Crystal; Space group; Case; Method; Remark; Result
Co1 La6 Rh1; #148; Ru-on-Rh substitution, 1 in every 4 substituted; DFT-PBEsol; -; substitution energy 0.72 eV
Ge1 Pt3; #140; -; DFT-PBEsol; -; cell volume per atom 15.0 Å3/atom
Al1 As3 Ga5 P3; #156; Zn-on-Ga substitution (site 1 of 5), 1 in every 15 substituted; DFT-HSE06; -; "computed maximum gap around the Fermi energy 1.444 eV; computed occupied-unoccupied gap 0.000 eV"
ordered Zr₀.₅Ti₀.₅CuSi₂; #99; -; DFT-r2SCAN; -; cell volume per atom 14.5 Å3/atom
Mo1 Rh9 Ti2; #123; neutral Ti monovacancy, relative to the pure elements, supercell of 48 atoms; r2SCAN+SOC; doubtful: it includes the strain energy of another functional's geometry; formation enthalpy 4.83 eV
Ag1 Br1 Cl2 I1 Li1 Tl2; #25; -; DFT-r2SCAN; -; computed band-gap energy 2.31 eV
Mg3PtAl3Ge2; P-62m; (10-10) surface, 5.8 Å film; DFT (LDA); -; E_vac − EF 4.29 eV
O6 Po1 Pt1 Sr1; #149; neutral Ar interstitial, relative to the pure elements, supercell of 27 atoms; DFT-PBEsol; -; formation enthalpy 2.40 eV
Bi2Sb4STe8; Cm; sheet, 2 layers; r2SCAN+rVV10; -; cleaving energy 0.30 J/m^2
O8 Ti3 W1; #71; neutral O monovacancy (site 1 of 3), relative to the pure elements, supercell of 36 atoms; DFT (LDA); doubtful: it includes the strain energy of another functional's geometry; formation enthalpy 5.89 eV
Co5Cu; P-6m2; (11-20) surface, 6.2 Å film; HISS; doubtful: the run may have ended in a false, metastable or unconverged electronic or spin state; E_vac − EF 4.24 eV
Pt12PdIn3; P4/mmm; Mg substituting for In (site 1 of 2), 1 in 6; r2SCAN+D3(BJ); -; electronic density of states near the Fermi level (within about 0.4 eV) 0.805 states/eV per atom
WAs2; C2/m; Sb substituting for As (8-fold site), 1 in 24; vdW-DF-cx; -; electronic density of states near the Fermi level (within about 0.4 eV) 0.409 states/eV per atom
Ba2 Br1 C1 I1 N2; #8; -; DFT-HSE06; -; "computed maximum gap around the Fermi energy 5.066 eV; computed occupied-unoccupied gap 5.066 eV"
Mn1 Pd2 Sn1; #225; (110) face, 6.7 Å slab; DFT-HSE06; doubtful; degree of spin polarisation around EF -10.03 %
Sr1 Zn2; -; film, in (10-11) orientation,, thickness ≈ 14 Å, Ca substituted for the outermost Sr; DFT-r2SCAN; -; E_vac − EF 3.04 eV